Calculated properties

Within PET-MAD-S 1.6 (machine-learned potential), alpha-MgSO4 (-0.5% isotropic strain within the (001) plane) is found to have an energy relative to the unstrained cell of 0.335 meV/atom and a mean in-plane stress, positive in tension of -1.003 GPa. Within PBEsol+D3(BJ), GeSiCSn (Pmn21) (-2% uniaxial strain along [001]) is found to have an energy relative to the unstrained cell of 2.651 meV/atom and a uniaxial stress, positive in tension of -2.278 GPa. Within DFT (PBEsol), AuCsTe (Pmma) (-1.2% isotropic strain within the (001) plane) is found to have an energy relative to the unstrained cell of 0.838 meV/atom and a mean in-plane stress, positive in tension of -0.288 GPa. Al3NPSb (P3m1) (+1.5% [11-20] uniaxial strain) was studied in MACE-MPA-0 (machine-learned potential), where its energy relative to the unstrained cell equals 0.677 meV/atom and its uniaxial stress, positive in tension equals 0.758 GPa. Ga4TeSe3 (P3m1) (+2.4% uniaxial strain along [11-20], other dimensions held) was studied in vdW-DF-cx, where its energy relative to the unstrained cell equals 3.971 meV/atom and its uniaxial stress, positive in tension equals 1.746 GPa. hexagonal close-packed Rh (under uniaxial strain of +2.4% in the [11-20] direction, other dimensions fixed) was studied in PET-OMat-S (machine-learned potential), where its energy relative to the unstrained cell equals 10.33 meV/atom and its uniaxial stress, positive in tension equals 8.889 GPa. In5AlN6 (R3) (-2.4% biaxial strain in the (0001) plane) was studied in GFN1-xTB (tight binding), where its energy relative to the unstrained cell equals 8.769 meV/atom and its mean in-plane stress, positive in tension equals -3.646 GPa. Within GFN1-xTB (tight binding), ordered In0.5Ga0.5N (P3m1) (+0.75% [1-100] uniaxial strain) is found to have an energy relative to the unstrained cell of 0.287 meV/atom and a uniaxial stress, positive in tension of 0.794 GPa. In2PbO4 (Ama2) (+0.75% shear, axes [001] and [010]) was studied in PET-MAD-S 1.6 (machine-learned potential), where its energy relative to the unstrained cell equals 0.021 meV/atom and its shear stress equals 0.070 GPa. Within MACE-MPA-0 (machine-learned potential), In4PAs2Sb (Pm) (-1.5% isotropic strain within the (001) plane) is found to have an energy relative to the unstrained cell of 4.211 meV/atom and a mean in-plane stress, positive in tension of -1.500 GPa. Within PET-OMat-S (machine-learned potential), paraelectric LiNbO3 (R-3c) (+0.5% biaxial strain in the (11-20) plane) is found to have an energy relative to the unstrained cell of 0.520 meV/atom and a mean in-plane stress, positive in tension of 1.480 GPa. Se (P3121) (-0.75% isotropic strain within the (0001) plane) was studied in PET-OMAD-S+D3(BJ) (machine-learned potential), where its energy relative to the unstrained cell equals 0.386 meV/atom and its mean in-plane stress, positive in tension equals -0.371 GPa. Within r²SCAN+rVV10, hexagonal BN (-1.5% isotropic strain within the (0001) plane) is found to have an energy relative to the unstrained cell of 15.02 meV/atom and a mean in-plane stress, positive in tension of -18.31 GPa. Co2Fe3 (C2/m) (+2% isotropic strain within the (010) plane) was studied in DFT (PBE) (remark: doubtful), where its energy relative to the unstrained cell equals 6.884 meV/atom. A sheet of ZrS2 (ε_biax = -1% in plane) was studied in SevenNet-0+D3(BJ) (machine-learned potential), where its energy relative to the unstrained cell equals 2.012 meV/atom and its mean in-plane stress, positive in tension equals -0.853 N/m. AuAgF4 (I4/mcm) (+2% isotropic strain within the (001) plane) was studied in vdW-DF-cx, where its energy relative to the unstrained cell equals 1.667 meV/atom and its mean in-plane stress, positive in tension equals 0.941 GPa.